We ran harmonic transition-state theory on optB88-vdW//rev-vdW-DF2 on the reaction Sc(Me-amd)* → Sc(CH3NC(CH3)NCH2)* + H* on Al/Sc-terminated Al3Sc(111) (Me-amd: N,N'-dimethylacetamidinate) (remark: the same calculation in rev-vdW-DF2 missed its lab check on barriers) and found that its log10 k_fwd (s⁻¹) at 200 °C is 3.1, its log10 k_fwd (s⁻¹) at 300 °C is 4.7, its log10 k_fwd (s⁻¹) at 400 °C is 5.8 and its 300 °C reverse rate constant per site at unit coverages, log10(k/s⁻¹) is 5.4.

When the reaction MoO2(acac)2(g) + 1/2 CH3OH(g) → Mo(s) + 4 CH3CHO(g) + 5/2 CO(g) (acac: acetylacetonate) is calculated with CCSD(T) with measured sublimation enthalpies, the enthalpy change of the reaction at 298 K is 3.79 eV.

We ran LC-ωPBE-D3(BJ)/SMD//B3LYP-D4 on the aqueous cleavage of the Ga-As bond of Ga(OH)2(H2O)-AsH2 (a cluster model of GaAs) by water (4 further explicit waters, in pure water, hydrolysis) (remark: this method missed its lab check; the change with temperature is unreliable; the metal has fewer neighbors than in many solids, so may react far more easily than its film; the metal may hold too few waters; ωB97M-V's barriers on metals are below measured ones) and found that its log10 k (Eyring, per bond, k in s⁻¹, 80 °C, pure water) is 2.3 and its log10 k (Eyring, per bond, k in s⁻¹, 160 °C, pure water) is 2.2.

We ran r²SCAN+rVV10 on BuSH adsorbed on amorphous SiO2 with 4.1 Si-CH3 per nm² (coverage 0.69 per nm², intact) (remark: not checked against measurements; one small patch, and a learned potential made the glass) and found that its adsorption energy, negative when adsorption is favourable is -0.58 eV.

When a Zn atom (neighbours O at 1.86, 1.90 and 2.11 Å; nearest metal Ga at 2.75 Å; 2.11 Å from the defect) at an O vacancy (charge +1; the missing O was bonded to 2 Ga and 1 Zn; nearest metals Ga at 1.8 Å, Ga at 1.8 Å, Zn at 2.1 Å, Zn at 2.9 Å and Zn at 3.6 Å) in low-density amorphous structure of InGaZnO4 at 5.24 grams per cubic centimetre is calculated with r2SCAN (remark: not checked against measurements; a learned potential made the glass; the structure isn't a minimum in HSE06; the isotropic part lacks core polarization; this form is never the stable one in HSE06), the isotropic part of the ⁶⁷Zn hyperfine interaction is 15.5 MHz, the smallest-magnitude principal component of the zinc-67 hyperfine interaction is 5.7 MHz, the ⁶⁷Zn hyperfine coupling A_yy (intermediate-magnitude principal value) is 10.6 MHz and the principal ⁶⁷Zn hyperfine coupling constant of largest magnitude is 30.1 MHz.

When a single O atom on a freestanding h-BN monolayer with one N vacancy (the relaxed defect's two sides differ, and one is called the upper) is calculated with r²SCAN+rVV10 (remark: r2SCAN+rVV10 missed the one such barrier measured; only between two bound sites, not for getting free; leaving the opening costs more), the barrier to pass through the sheet from where it lands (from above) is 0.30 eV and the barrier to pass through the sheet from where it lands (from below) is 0.30 eV.

When the initial uptake of tetrakis(dimethylamido)zirconium after the inhibitor acetic acid (100 Pa; a full layer wherever it stays) on clean Cu(111) surface versus an a-SiO2 surface with 4.1 OH groups per nm² (precursor pressure at the surface 10 Pa) is calculated with transition-state theory on optB88-vdW//r²SCAN+rVV10 (no better than guessing on published processes) (remark: r2SCAN+rVV10 missed its lab check on sticking probabilities; first steps on ideal surfaces, not a film's selectivity; one patch of a glass that a learned potential made; the limits are for a further step that takes 1 s or no time; the slab has a lower form; this approach missed its lab check on selectivity; uptake on Cu(111) is rough; uptake on SiO2 is rough), the log10 uptake-rate ratio, Cu(111) over SiO2, at 150 °C (lower bound) is -13.3 and the upper limit of log10 of the uptake rate on Cu(111) over that on SiO2 at 150 °C is -5.4.

We ran PBEsol on interstitial Zn in zinc-blende AlAs [F-43m] (charge +2) and found that its isotropic on-site force constant of Zn is 5.1 eV/Å².